Simulation summary

InScGa2O6 (space group P1, #1) by r²SCAN → directional harmonic mean hole mass ⟨1/mh*⟩⁻¹ 4.053 m0
rock-salt MnO (space group Fm-3m), (001) surface, 13.0 Å film by GGA-PBEsol (remark: not the ground state) → surface formation energy 0.66 J m-2
Mo2Ta2HfC5 (space group C2/m, #12) by MACE-MPA-0 (machine-learned potential) (remark: without LO-TO splitting) → highest Γ-point phonon frequency 642 cm^-1
LaGeSi (space group I-4m2, #119) by SevenNet-l3i5 (machine-learned potential) → c44 15.26 GPa
AlI3O9 (space group P63) by r2SCAN+D3(BJ)-ATM → heat of formation -0.98 eV per atom
orthorhombic manganese phosphide(001), film thickness 8.8 Å by r²SCAN (remark: doubtful: it includes the strain energy of another functional's geometry) → surface formation energy 1.64 J m-2
ordered Sr0.5Ca0.5Cu5 (space group P6/mmm, #191), neutral Ca-on-Cu antisite defect (Ca_Cu) (site 1 of 3), pure-element reservoirs, 36-atom supercell by MACE-MPA-0 (machine-learned potential) → defect formation energy 1.43 eV
ZnSnO3 (space group R32) by DFT-LDA → effective mass of electrons 0.19 m0
AlGaNAs(11-20) (space group R3m, #160), film thickness 7.1 Å by GGA-PBE → ionization potential (IP) 4.84 eV
Pt2GeSi (space group P21), (001) surface, 10.9 Å film by r2SCAN+D3(BJ)-ATM+SOC → workfunction 4.65 eV
chalcopyrite LiInTe2 (space group I-42d), neutral H interstitial, 32-atom cell, from the pure elements by MACE-MPA-0 (machine-learned potential) → defect formation energy 0.83 eV
Al2In2S5O(100) (space group C2, #5), film thickness 9.1 Å by GGA-PBE → ionization potential (IP) 5.66 eV